Computed values

| formula | space group | system | functional | result |
|---|---|---|---|---|
| HfSn3S3Se5 | P3m1 | +1% uniaxial strain along [11-20] | SevenNet-0+D3(BJ) (machine-learned potential) | E_strain 0.567 meV atom⁻¹; uniaxial stress σ (positive in tension) 0.755 GPa |
| NaAlSe2 | C2/c | +0.8% biaxial strain in the (001) plane | HISS | lowest optical-branch frequency at the BZ center (negative for an imaginary mode) 60.81 cm^-1 |
| ordered CdS0.875Se0.125 | P3m1 | - | DFT-HSE06 | calculated band gap 1.7 eV |
| Cd3SSe2 | P3m1 | - | DFT-r2SCAN | calculated direct band gap 1.123 eV |